DFT results

Formula; Case; Functional; Remark; Quadrupole coupling C_Q of ⁷¹Ga [MHz]; Field-gradient asymmetry η
a-InGaZnO (In:Ga:Zn = 1:1:2); Ga atom (bonded to 4 O at 1.82 to 1.94 Å), defect-free, quenched sample 7; r2SCAN; "such values missed their lab check; a learned potential made the glass"; 21.1; 0.64